{"formula": "In5As4Sb", "sg": "I-4", "xc": "DFT-PBEsol", "remark": "without LO-TO splitting", "top zone-centre optical mode [1/cm]": 218}
{"formula": "tetragonal ordered Ti0.5Zr0.5TaSi", "sg": "I4mm, no. 107", "xc": "DFT (r2SCAN)", "remark": "without LO-TO splitting", "top zone-centre optical mode [1/cm]": 392}
{"formula": "stannite-type CuZn2InS4", "case": "+2.4% uniaxial strain along [110], other dimensions held", "xc": "hybrid DFT (HSE06)", "remark": "without LO-TO splitting", "top zone-centre optical mode [1/cm]": 326}
{"formula": "tetragonal BaRhAl4Si2", "sg": "P4/mmm, no. 123", "xc": "PET-OMat-S (machine-learned potential)", "remark": "without LO-TO splitting", "top zone-centre optical mode [1/cm]": 357}
{"formula": "trigonal Sc3C2", "sg": "P-3m1, no. 164", "case": "at 10 GPa", "xc": "DFT (r2SCAN)", "remark": "without LO-TO splitting", "top zone-centre optical mode [1/cm]": 593}
{"formula": "tetragonal EuAg3Ga", "sg": "I4mm, no. 107", "xc": "hybrid DFT (HSE06)", "remark": "doubtful: it relaxed to a cell whose proportions differ from the given one's by over 8%; without LO-TO splitting", "top zone-centre optical mode [1/cm]": 175}
{"formula": "rhombohedral PtSSe", "sg": "R-3m, no. 166", "case": "+5.4% shear strain between [1-100] and [0001]", "xc": "rVV10", "remark": "without LO-TO splitting", "top zone-centre optical mode [1/cm]": 310}
{"formula": "FeAlH6", "sg": "R-3", "xc": "DFT (r2SCAN)", "remark": "without LO-TO splitting", "top zone-centre optical mode [1/cm]": 2054}
{"formula": "monoclinic ordered In0.5Ga0.5P0.25Sb0.75", "sg": "Cm, no. 8", "case": "at 6 GPa", "xc": "SevenNet-l3i5 (machine-learned potential)", "remark": "without LO-TO splitting", "top zone-centre optical mode [1/cm]": 369}
{"formula": "monoclinic InBiO4", "sg": "P2/c, no. 13", "case": "+3% biaxial strain in the (001) plane, other dimensions held", "xc": "DFT-PBEsol", "remark": "without LO-TO splitting", "top zone-centre optical mode [1/cm]": 582}
{"formula": "pyrite-type RuO2", "xc": "GFN1-xTB (tight binding)", "remark": "without LO-TO splitting", "top zone-centre optical mode [1/cm]": 501, "observed": "RuO2 (rutile, P42/mnm): highest zone-centre phonon 716 cm⁻¹ (single crystal, B2g, highest of Raman-active modes only, Raman scattering)"}
{"formula": "trigonal SrZnCdF6", "sg": "P312, no. 149", "case": "+2% biaxial strain in the (0001) plane, other dimensions held", "xc": "DFT (r2SCAN)", "remark": "without LO-TO splitting", "top zone-centre optical mode [1/cm]": 407}
{"formula": "triclinic Mg5HgS2Se2Te2", "sg": "P1, no. 1", "xc": "DFT (r2SCAN)", "remark": "without LO-TO splitting", "top zone-centre optical mode [1/cm]": 341}
{"formula": "trigonal KCu3Se2", "sg": "P-3m1, no. 164", "xc": "PET-OMAD-S (machine-learned potential)", "remark": "without LO-TO splitting", "top zone-centre optical mode [1/cm]": 341}
{"formula": "SrLaGe4", "sg": "I-4m2", "xc": "PET-MAD-S 1.6 (machine-learned potential)", "remark": "without LO-TO splitting", "top zone-centre optical mode [1/cm]": 247}
{"formula": "orthorhombic ZrInSn", "sg": "Cmcm, no. 63", "xc": "DFT-PBEsol", "remark": "without LO-TO splitting", "top zone-centre optical mode [1/cm]": 212}
{"formula": "Ag2Zn2AlGaS6", "sg": "P1", "xc": "DFT-PBEsol", "remark": "without LO-TO splitting", "top zone-centre optical mode [1/cm]": 465}
{"formula": "Ba2ScO3", "sg": "Immm", "xc": "DFT-PBEsol", "remark": "without LO-TO splitting", "top zone-centre optical mode [1/cm]": 453}
{"formula": "trigonal AgAlSe2", "sg": "P3m1, no. 156", "case": "-0.75% uniaxial strain along [1-100]", "xc": "PBE0", "remark": "without LO-TO splitting", "top zone-centre optical mode [1/cm]": 371}
{"formula": "antiperovskite Ca3SnO", "case": "+0.75% biaxial strain in the (110) plane", "xc": "DFT (LDA)", "remark": "without LO-TO splitting", "top zone-centre optical mode [1/cm]": 322}
{"formula": "monoclinic LaAlTe2", "sg": "Pm, no. 6", "case": "-1.2% uniaxial strain along [001]", "xc": "hybrid DFT (HSE06)", "remark": "without LO-TO splitting", "top zone-centre optical mode [1/cm]": 291}
{"formula": "In3AlAs2Sb2", "sg": "Pmm2", "xc": "DFT-PBEsol", "remark": "without LO-TO splitting", "top zone-centre optical mode [1/cm]": 316}
{"formula": "rhombohedral Ge4SF6", "sg": "R3, no. 146", "case": "at 6 GPa", "xc": "r²SCAN+D3(BJ)", "remark": "without LO-TO splitting", "top zone-centre optical mode [1/cm]": 485}
{"formula": "L12 NbRu3", "case": "+2% uniaxial strain along [001], other dimensions held", "xc": "PET-OMAD-S (machine-learned potential)", "remark": "without LO-TO splitting", "top zone-centre optical mode [1/cm]": 204}